First-principles data

beta-Si3N4, V_N–C_Si center, charge -2, spin 1/2, on the N site with 3 Si at a mean 1.74 Å, about C1 symmetry, nucleus: N with 1 C at 1.47 Å and 2 Si at 1.74 to 1.76 Å, 1.47 Å from the atom with the most spin | r2SCAN on HSE06 geometries (remark: in a test radical the isotropic part was over 25% off the all-electron value) | ¹⁴N isotropic hyperfine coupling constant: 0.45 MHz | dipolar hyperfine coupling T of ¹⁴N (A∥ = A_iso + 2T): 2.70 MHz
wurtzite GaN [P63mc], Ge on N's site, charge +2, spin 3/2, about C3v symmetry, nucleus: N with 4 Ga at 1.90 to 1.96 Å, 3.32 Å from the atom with the most spin, mean of 3 alike | HSE | ¹⁴N isotropic hyperfine coupling constant: 3.08 MHz | dipolar hyperfine coupling T of ¹⁴N (A∥ = A_iso + 2T): 1.42 MHz | ¹⁴N quadrupole coupling constant e²qQ/h: 0.46 MHz | EFG asymmetry (V_xx − V_yy)/V_zz: 0.84 | spin density integrated over the atom's Voronoi cell: 0.075 electrons | net s-electron spin within the atom's projector augmented-wave sphere: 0.004 electrons
AlN, H_i–C_N center, charge +1, spin 1/2, about Cs symmetry, nucleus: N with 4 Al at 1.87 to 1.90 Å, 3.03 Å from the atom with the most spin, mean of 2 alike | r2SCAN on HSE06 geometries (remark: in a test radical the isotropic part was over 25% off the all-electron value) | ¹⁴N isotropic hyperfine coupling constant: 4.93 MHz | dipolar hyperfine coupling T of ¹⁴N (A∥ = A_iso + 2T): 3.14 MHz